DFT results

According to r2SCAN + a Boltzmann size-effect model, Heusler Cu2HfAl in Fm-3m ((111) top surface, current in that plane and perpendicular to [10-1], single crystal with fully diffuse surfaces) (remark: not checked against measurements; its bulk resistivity comes from a calculation that missed its lab check) has a thin-film resistivity at 295 K (5 nm thick) of 27.7 μΩ cm, a thin-film resistivity at 295 K (10 nm thick) of 19.9 μΩ cm and a thin-film resistivity at 295 K (20 nm thick) of 16.1 μΩ cm.

At the r2SCAN + a Boltzmann size-effect model level, Ti2AlC MAX phase in P63/mmc ((11-20) top surface, current in that plane and perpendicular to [1-100], single crystal with fully diffuse surfaces) (remark: not checked against measurements; its bulk resistivity comes from a calculation that missed its lab check) shows a thin-film resistivity at 295 K (5 nm thick) of 60.8 μΩ cm, a thin-film resistivity at 295 K (10 nm thick) of 48.4 μΩ cm and a thin-film resistivity at 295 K (20 nm thick) of 40.7 μΩ cm.

At the RPBE + a Boltzmann size-effect model level, hexagonal close-packed osmium (averaged over orientations, single crystal with fully diffuse surfaces) shows a thin-film resistivity at 295 K (5 nm thick) of 13.9 μΩ cm, a thin-film resistivity at 295 K (10 nm thick) of 10.9 μΩ cm, a thin-film resistivity at 295 K (20 nm thick) of 9.40 μΩ cm and a thin-film resistivity at 295 K (50 nm thick) of 8.54 μΩ cm.

At the r2SCAN + a Boltzmann size-effect model level, Pd<sub>2</sub>B in Pnnm ((110) top surface, current in that plane and perpendicular to [001], single crystal with fully diffuse surfaces) (remark: not checked against measurements; its bulk resistivity comes from a calculation that missed its lab check) shows a thin-film resistivity at 295 K (5 nm thick) of 16.6 μΩ cm, a thin-film resistivity at 295 K (10 nm thick) of 12.7 μΩ cm and a thin-film resistivity at 295 K (20 nm thick) of 10.7 μΩ cm.

According to r2SCAN + a Boltzmann size-effect model, Heusler InNi<sub>2</sub>Mg in Fm-3m ((111) top surface, current in that plane and perpendicular to [10-1], single crystal with fully diffuse surfaces) (remark: not checked against measurements; its bulk resistivity comes from a calculation that missed its lab check) has a thin-film resistivity at 295 K (5 nm thick) of 14.8 μΩ cm, a thin-film resistivity at 295 K (10 nm thick) of 10.7 μΩ cm and a thin-film resistivity at 295 K (20 nm thick) of 8.52 μΩ cm.

According to r2SCAN + a Boltzmann size-effect model, CrB-type zirconium monosilicide ((011) top surface, current along [100], single crystal with fully diffuse surfaces) (remark: not checked against measurements; its bulk resistivity comes from a calculation that missed its lab check) has a thin-film resistivity at 295 K (5 nm thick) of 46.8 μΩ cm, a thin-film resistivity at 295 K (10 nm thick) of 31.5 μΩ cm and a thin-film resistivity at 295 K (20 nm thick) of 23.1 μΩ cm.

According to r2SCAN + a Boltzmann size-effect model, W2CoB2 in Immm ((111) top surface, current in that plane and perpendicular to [1-10], single crystal with fully diffuse surfaces) (remark: not checked against measurements; its bulk resistivity comes from a calculation that missed its lab check) has a thin-film resistivity at 295 K (5 nm thick) of 38.3 μΩ cm, a thin-film resistivity at 295 K (10 nm thick) of 31.0 μΩ cm and a thin-film resistivity at 295 K (20 nm thick) of 27.3 μΩ cm.

At the RPBE + a Boltzmann size-effect model level, RhMg<sub>2</sub> in I4/mmm (averaged over orientations, single crystal with fully diffuse surfaces) (remark: not checked against measurements; its bulk resistivity comes from a calculation that missed its lab check) shows a thin-film resistivity at 295 K (5 nm thick) of 19.0 μΩ cm, a thin-film resistivity at 295 K (10 nm thick) of 13.3 μΩ cm, a thin-film resistivity at 295 K (20 nm thick) of 10.1 μΩ cm and a thin-film resistivity at 295 K (50 nm thick) of 8.03 μΩ cm.

At the r2SCAN + spin-orbit coupling + a Boltzmann size-effect model level, L12 ZrRh3 in Pm-3m (averaged over orientations, single crystal with fully diffuse surfaces) (remark: not checked against measurements; its bulk resistivity comes from a calculation that missed its lab check) shows a thin-film resistivity at 295 K (5 nm thick) of 19.8 μΩ cm, a thin-film resistivity at 295 K (10 nm thick) of 15.9 μΩ cm, a thin-film resistivity at 295 K (20 nm thick) of 13.9 μΩ cm and a thin-film resistivity at 295 K (50 nm thick) of 12.7 μΩ cm.

According to r2SCAN + a Boltzmann size-effect model, Cu<sub>2</sub>CaSi<sub>2</sub> in I4/mmm ((110) top surface, current in that plane and perpendicular to [1-11], single crystal with fully diffuse surfaces) (remark: not checked against measurements; its bulk resistivity comes from a calculation that missed its lab check) has a thin-film resistivity at 295 K (5 nm thick) of 19.9 μΩ cm, a thin-film resistivity at 295 K (10 nm thick) of 14.5 μΩ cm and a thin-film resistivity at 295 K (20 nm thick) of 11.6 μΩ cm.

At the r2SCAN + spin-orbit coupling + a Boltzmann size-effect model level, AgCa in Cmcm (averaged over orientations, single crystal with fully diffuse surfaces) (remark: not checked against measurements; its bulk resistivity comes from a calculation that missed its lab check) shows a thin-film resistivity at 295 K (5 nm thick) of 27.2 μΩ cm, a thin-film resistivity at 295 K (10 nm thick) of 20.0 μΩ cm, a thin-film resistivity at 295 K (20 nm thick) of 16.0 μΩ cm and a thin-film resistivity at 295 K (50 nm thick) of 13.6 μΩ cm.

According to r2SCAN + a Boltzmann size-effect model, tetragonal zirconium trialuminide ((110) top surface, current along [1-10], single crystal with fully diffuse surfaces, D023 structure) (remark: not checked against measurements; its bulk resistivity comes from a calculation that missed its lab check) has a thin-film resistivity at 295 K (5 nm thick) of 20.9 μΩ cm, a thin-film resistivity at 295 K (10 nm thick) of 15.5 μΩ cm and a thin-film resistivity at 295 K (20 nm thick) of 12.2 μΩ cm.

At the r2SCAN + a Boltzmann size-effect model level, Cu<sub>2</sub>Mg Laves phase ((001) top surface, current in that plane and perpendicular to [110], single crystal with fully diffuse surfaces) (remark: not checked against measurements; its bulk resistivity comes from a calculation that missed its lab check) shows a thin-film resistivity at 295 K (5 nm thick) of 9.94 μΩ cm, a thin-film resistivity at 295 K (10 nm thick) of 7.66 μΩ cm and a thin-film resistivity at 295 K (20 nm thick) of 6.25 μΩ cm.

According to r2SCAN + a Boltzmann size-effect model, Pd<sub>2</sub>LaSi<sub>2</sub> in I4/mmm ((101) top surface, current along [010], single crystal with fully diffuse surfaces) (remark: not checked against measurements; its bulk resistivity comes from a calculation that missed its lab check) has a thin-film resistivity at 295 K (5 nm thick) of 42.2 μΩ cm, a thin-film resistivity at 295 K (10 nm thick) of 33.4 μΩ cm and a thin-film resistivity at 295 K (20 nm thick) of 28.9 μΩ cm.

At the RPBE + a Boltzmann size-effect model level, C14 Laves phase Os<sub>2</sub>Lu (averaged over orientations, single crystal with fully diffuse surfaces) (remark: not checked against measurements; its bulk resistivity comes from a calculation that missed its lab check; the mean free path is too short for Boltzmann transport to be reliable) shows a thin-film resistivity at 295 K (5 nm thick) of 106 μΩ cm, a thin-film resistivity at 295 K (10 nm thick) of 98.9 μΩ cm, a thin-film resistivity at 295 K (20 nm thick) of 95.5 μΩ cm and a thin-film resistivity at 295 K (50 nm thick) of 93.5 μΩ cm.

At the r2SCAN + a Boltzmann size-effect model level, TiCr2 in Fd-3m ((110) top surface, current along [1-10], single crystal with fully diffuse surfaces) (remark: not checked against measurements; its bulk resistivity comes from a calculation that missed its lab check) shows a thin-film resistivity at 295 K (5 nm thick) of 26.1 μΩ cm, a thin-film resistivity at 295 K (10 nm thick) of 20.2 μΩ cm and a thin-film resistivity at 295 K (20 nm thick) of 17.0 μΩ cm.

According to RPBE + a Boltzmann size-effect model, Al<sub>3</sub>Ru<sub>2</sub> in I4/mmm (averaged over orientations, single crystal with fully diffuse surfaces) (remark: not checked against measurements; its bulk resistivity comes from a calculation that missed its lab check) has a thin-film resistivity at 295 K (5 nm thick) of 33.9 μΩ cm, a thin-film resistivity at 295 K (10 nm thick) of 24.3 μΩ cm, a thin-film resistivity at 295 K (20 nm thick) of 18.9 μΩ cm and a thin-film resistivity at 295 K (50 nm thick) of 15.4 μΩ cm.

At the r2SCAN + a Boltzmann size-effect model level, alpha-BiLi ((100) top surface, current in that plane and perpendicular to [010], single crystal with fully diffuse surfaces) (remark: not checked against measurements; its bulk resistivity comes from a calculation that missed its lab check) shows a thin-film resistivity at 295 K (5 nm thick) of 38.1 μΩ cm, a thin-film resistivity at 295 K (10 nm thick) of 29.7 μΩ cm and a thin-film resistivity at 295 K (20 nm thick) of 25.7 μΩ cm.

At the r2SCAN + a Boltzmann size-effect model level, L12 Ga<sub>3</sub>Lu ((110) top surface, current along [001], single crystal with fully diffuse surfaces) (remark: not checked against measurements; its bulk resistivity comes from a calculation that missed its lab check) shows a thin-film resistivity at 295 K (5 nm thick) of 22.5 μΩ cm, a thin-film resistivity at 295 K (10 nm thick) of 17.5 μΩ cm and a thin-film resistivity at 295 K (20 nm thick) of 14.9 μΩ cm.

According to r2SCAN + a Boltzmann size-effect model, GaPtLi<sub>2</sub> in F-43m ((110) top surface, current along [1-10], single crystal with fully diffuse surfaces) (remark: not checked against measurements; its bulk resistivity comes from a calculation that missed its lab check) has a thin-film resistivity at 295 K (5 nm thick) of 14.0 μΩ cm, a thin-film resistivity at 295 K (10 nm thick) of 11.4 μΩ cm and a thin-film resistivity at 295 K (20 nm thick) of 9.92 μΩ cm.

At the RPBE + a Boltzmann size-effect model level, YCo2Si2 in I4/mmm (averaged over orientations, single crystal with fully diffuse surfaces) (remark: not checked against measurements; its bulk resistivity comes from a calculation that missed its lab check) shows a thin-film resistivity at 295 K (5 nm thick) of 30.8 μΩ cm, a thin-film resistivity at 295 K (10 nm thick) of 23.6 μΩ cm, a thin-film resistivity at 295 K (20 nm thick) of 19.7 μΩ cm and a thin-film resistivity at 295 K (50 nm thick) of 17.4 μΩ cm.

According to RPBE + a Boltzmann size-effect model, D022 HfAl<sub>3</sub> (averaged over orientations, single crystal with fully diffuse surfaces, D022 structure) (remark: not checked against measurements; its bulk resistivity comes from a calculation that missed its lab check) has a thin-film resistivity at 295 K (5 nm thick) of 24.7 μΩ cm, a thin-film resistivity at 295 K (10 nm thick) of 17.9 μΩ cm, a thin-film resistivity at 295 K (20 nm thick) of 14.2 μΩ cm and a thin-film resistivity at 295 K (50 nm thick) of 11.9 μΩ cm.

At the r2SCAN + a Boltzmann size-effect model level, WAl<sub>5</sub> in P6<sub>3</sub>22 ((10-11) top surface, current in that plane and perpendicular to [-12-10], single crystal with fully diffuse surfaces) (remark: not checked against measurements; its bulk resistivity comes from a calculation that missed its lab check) shows a thin-film resistivity at 295 K (5 nm thick) of 35.6 μΩ cm, a thin-film resistivity at 295 K (10 nm thick) of 25.1 μΩ cm and a thin-film resistivity at 295 K (20 nm thick) of 19.1 μΩ cm.

At the r2SCAN + a Boltzmann size-effect model level, B2 PdLu (averaged over orientations, single crystal with fully diffuse surfaces) (remark: not checked against measurements; its bulk resistivity comes from a calculation that missed its lab check) shows a thin-film resistivity at 295 K (5 nm thick) of 16.2 μΩ cm, a thin-film resistivity at 295 K (10 nm thick) of 12.0 μΩ cm, a thin-film resistivity at 295 K (20 nm thick) of 9.78 μΩ cm and a thin-film resistivity at 295 K (50 nm thick) of 8.50 μΩ cm.

At the r2SCAN + a Boltzmann size-effect model level, Ni<sub>2</sub>YGe<sub>2</sub> in I4/mmm ((110) top surface, current along [1-11], single crystal with fully diffuse surfaces) (remark: not checked against measurements; its bulk resistivity comes from a calculation that missed its lab check) shows a thin-film resistivity at 295 K (5 nm thick) of 26.8 μΩ cm, a thin-film resistivity at 295 K (10 nm thick) of 22.8 μΩ cm and a thin-film resistivity at 295 K (20 nm thick) of 20.7 μΩ cm.

According to r2SCAN + a Boltzmann size-effect model, MgAg2Cd in Fm-3m ((001) top surface, current in that plane and perpendicular to [110], single crystal with fully diffuse surfaces) (remark: not checked against measurements; its bulk resistivity comes from a calculation that missed its lab check) has a thin-film resistivity at 295 K (5 nm thick) of 13.3 μΩ cm, a thin-film resistivity at 295 K (10 nm thick) of 9.18 μΩ cm and a thin-film resistivity at 295 K (20 nm thick) of 6.86 μΩ cm.

According to RPBE + a Boltzmann size-effect model, InPdLi<sub>2</sub> in F-43m (averaged over orientations, single crystal with fully diffuse surfaces) (remark: not checked against measurements; its bulk resistivity comes from a calculation that missed its lab check) has a thin-film resistivity at 295 K (5 nm thick) of 18.5 μΩ cm, a thin-film resistivity at 295 K (10 nm thick) of 14.1 μΩ cm, a thin-film resistivity at 295 K (20 nm thick) of 11.7 μΩ cm and a thin-film resistivity at 295 K (50 nm thick) of 10.4 μΩ cm.

According to r2SCAN + a Boltzmann size-effect model, L10 PtZn in P4/mmm ((101) top surface, current along [010], single crystal with fully diffuse surfaces) (remark: not checked against measurements; its bulk resistivity comes from a calculation that missed its lab check) has a thin-film resistivity at 295 K (5 nm thick) of 14.1 μΩ cm, a thin-film resistivity at 295 K (10 nm thick) of 9.57 μΩ cm and a thin-film resistivity at 295 K (20 nm thick) of 6.92 μΩ cm.

According to r2SCAN + a Boltzmann size-effect model, D022 Pd<sub>3</sub>Ta ((111) top surface, current in that plane and perpendicular to [1-10], single crystal with fully diffuse surfaces) (remark: not checked against measurements; its bulk resistivity comes from a calculation that missed its lab check) has a thin-film resistivity at 295 K (5 nm thick) of 29.4 μΩ cm, a thin-film resistivity at 295 K (10 nm thick) of 21.0 μΩ cm and a thin-film resistivity at 295 K (20 nm thick) of 16.3 μΩ cm.

At the PBEsol + a Boltzmann size-effect model level, CoMo<sub>2</sub>B<sub>2</sub> in Immm (averaged over orientations, single crystal with fully diffuse surfaces) (remark: not checked against measurements; its bulk resistivity comes from a calculation that missed its lab check) shows a thin-film resistivity at 295 K (5 nm thick) of 30.4 μΩ cm, a thin-film resistivity at 295 K (10 nm thick) of 24.8 μΩ cm, a thin-film resistivity at 295 K (20 nm thick) of 22.1 μΩ cm and a thin-film resistivity at 295 K (50 nm thick) of 20.5 μΩ cm.

According to r2SCAN + a Boltzmann size-effect model, Laves phase Cu<sub>3</sub>Mg<sub>2</sub>Si ((11-20) top surface, current along [0001], single crystal with fully diffuse surfaces) (remark: not checked against measurements; its bulk resistivity comes from a calculation that missed its lab check) has a thin-film resistivity at 295 K (5 nm thick) of 10.2 μΩ cm, a thin-film resistivity at 295 K (10 nm thick) of 7.50 μΩ cm and a thin-film resistivity at 295 K (20 nm thick) of 5.98 μΩ cm.

According to r2SCAN + a Boltzmann size-effect model, Ga (elemental gallium) in Cmcm (averaged over orientations, single crystal with fully diffuse surfaces) (remark: the lattice has imaginary phonons at 295 K in one or more functionals) has a thin-film resistivity at 295 K (5 nm thick) of 17.7 μΩ cm, a thin-film resistivity at 295 K (10 nm thick) of 13.9 μΩ cm, a thin-film resistivity at 295 K (20 nm thick) of 11.8 μΩ cm and a thin-film resistivity at 295 K (50 nm thick) of 10.7 μΩ cm.